compound & space group & method & magnitude of the valence-band spin splitting [meV] & valence-band spin-splitting constant [eV Å] & CB spin splitting [meV] & k-linear conduction-band spin-splitting coefficient [eV Å] \\
\hline
LaZnInSe$_3$ & Cmcm & r2SCAN+SOC & 0.00 & 0.00 & 0.00 & 0.00 \\